| crystal | case | theory | remark | result |
|---|---|---|---|---|
| solid Fe(C8H13SeSi)(C5H5) (C8H13SeSi has SMILES C[Si](C)(C)[Se]c1ccc[cH-]1) | 4 formula units per primitive unit cell of the Pnma molecular crystal | PBE0-D4//rev-vdW-DF2 | the same calculation in rev-vdW-DF2 missed its lab check on differences between like compounds; melting and decomposition are ignored; this method overstates metal-organics' vapor pressures, on average over tenfold | log10 of the vapor pressure in Pa (25 °C) -0.2; log10 of the vapor pressure in Pa (50 °C) 1.2; log10 of the vapor pressure in Pa (100 °C) 3.3; log10 of the vapor pressure in Pa (150 °C) 4.9; sublimation temperature at a vapor pressure of 1 Torr 343 K |
| solid Au2(C10H17N2)2 (C10H17N2 has SMILES CC1(C)CC2CC(C)(C)[N-]C2=N1) | molecular lattice, primitive orthorhombic, sp. gr. Pbca, Z = 4 | rev-vdW-DF2 | this method missed its lab check on differences between like compounds; melting and decomposition are ignored; this method overstates metal-organics' vapor pressures, on average over tenfold; this functional's sublimation energies depend on the pseudopotentials | log10 of the vapor pressure in Pa (25 °C) -10.8; log10 of the vapor pressure in Pa (250 °C) 1.0; log10 of the vapor pressure in Pa (300 °C) 2.3; log10 of the vapor pressure in Pa (350 °C) 3.5; sublimation temperature at a vapor pressure of 1 Torr 564 K |
| solid In2(C6H12NO)2(Me)4 (C6H12NO has SMILES CC([O-])=NC(C)(C)C) | molecular crystal, space group P-1, hypothetical packing copied from the Al analogue | r2SCAN+rVV10//rev-vdW-DF2 | the same calculation in rev-vdW-DF2 missed its lab check on differences between like compounds; melting and decomposition are ignored | log10 of the vapor pressure in Pa (75 °C) 0.7 |
| Se₂Cl₂ in the solid state | molecular crystal in the P21/c structure, primitive cell of 4 formula units | r2SCAN+rVV10//rev-vdW-DF2 | the same calculation in rev-vdW-DF2 missed its lab check on differences between like compounds; melting and decomposition are ignored; the crystal's bond lengths may be wrong, to judge by measurements | log10 of the vapor pressure in Pa (-25 °C) 0.7; log10 of the vapor pressure in Pa (25 °C) 3.0; log10 of the vapor pressure in Pa (75 °C) 4.7; sublimation temperature at a vapor pressure of 1 Torr 276 K |
| solid Cu(C13H25N2)(C8H18Si2) (C13H25N2 has SMILES CC(=CC(C)=NCC(C)C)[N-]CC(C)C, C8H18Si2 has SMILES C[Si](C)(C)C#C[Si](C)(C)C) | molecular crystal in the P1̄ structure, primitive cell of 2 formula units | rev-vdW-DF2 | this method missed its lab check on differences between like compounds; melting and decomposition are ignored; this method overstates metal-organics' vapor pressures, on average over tenfold; a very soft mode may overstate the entropy and pressure; this functional's sublimation energies depend on the pseudopotentials | log10 of the vapor pressure in Pa (100 °C) -0.7; log10 of the vapor pressure in Pa (150 °C) 1.6 |
| solid Cr(C4H7)(C5H5)(CO)2 (C4H7 has SMILES C=C([CH2-])C) | molecular crystal in the P21/c structure, primitive cell of 4 formula units | r2SCAN-D4//rev-vdW-DF2 | the same calculation in rev-vdW-DF2 missed its lab check on differences between like compounds; melting and decomposition are ignored; this method overstates metal-organics' vapor pressures, on average over tenfold | log10 of the vapor pressure in Pa (25 °C) 0.4; log10 of the vapor pressure in Pa (50 °C) 1.6; log10 of the vapor pressure in Pa (100 °C) 3.5; log10 of the vapor pressure in Pa (150 °C) 4.9; sublimation temperature at a vapor pressure of 1 Torr 335 K |
| solid Fe(C10H12O)(CO)3 (C10H12O has SMILES CC(=O)C=CC1=CCCC=C1) | molecular crystal in the P21/c structure, primitive cell of 4 formula units | r2SCAN-D4//rev-vdW-DF2 | the same calculation in rev-vdW-DF2 missed its lab check on differences between like compounds; melting and decomposition are ignored; this method overstates metal-organics' vapor pressures, on average over tenfold | log10 of the vapor pressure in Pa (25 °C) -1.1; log10 of the vapor pressure in Pa (75 °C) 1.5; log10 of the vapor pressure in Pa (125 °C) 3.5; log10 of the vapor pressure in Pa (175 °C) 5.0; sublimation temperature at a vapor pressure of 1 Torr 363 K |
| Fe₃(CO)₉Te₂ in the solid state | molecular crystal in the P1̄ structure, primitive cell of 2 formula units | rev-vdW-DF2 | this method missed its lab check on differences between like compounds; melting and decomposition are ignored; this method overstates metal-organics' vapor pressures, on average over tenfold; this functional's sublimation energies depend on the pseudopotentials | log10 of the vapor pressure in Pa (25 °C) -1.7; log10 of the vapor pressure in Pa (50 °C) -0.2; log10 of the vapor pressure in Pa (100 °C) 2.2; log10 of the vapor pressure in Pa (150 °C) 4.0; sublimation temperature at a vapor pressure of 1 Torr 371 K |